First-principles data

According to DFT-PBEsol, Zr$_{4}$V$_{2}$Ge$_{5}$ in No. 72 has a formation energy per atom of -0.8 eV atom⁻¹. At the SevenNet-0 (machine-learned potential) level, CaTiSeO6 in P-31m shows a formation energy per atom of -1.9 eV atom⁻¹.